r2SCAN+rVV10 gives a (100)-oriented Zn3MgTe4 surface [P-43m] a surface energy of 0.5 J/m2. r2SCAN predicts that the (110) surface of SrSmFeO4 [I4mm] (remark: may be polar) has a surface energy of 1.8 J/m2. r2SCAN gives a (001)-oriented Co6FeMn surface [P4/mmm] a surface energy of 2.4 J/m2. r2SCAN gives a (311)-oriented Ir5TiSc2B2 surface [P4/mbm] a surface energy of 2.3 J/m2. r2SCAN predicts that the (101) surface of Zn5SeS4 [I-4m2] has a surface energy of 0.6 J/m2. r2SCAN gives a (112)-oriented PdHf2 surface [I4/mcm] a surface energy of 1.9 J/m2. r2SCAN+rVV10 predicts that a (001)-oriented Cd5Rb2As4 surface [Cmcm] has a surface energy of 0.6 J/m2. r2SCAN+D4 gives a (010)-oriented GeSiSe3 surface [P2_1/c] a surface energy of 0.2 J/m2.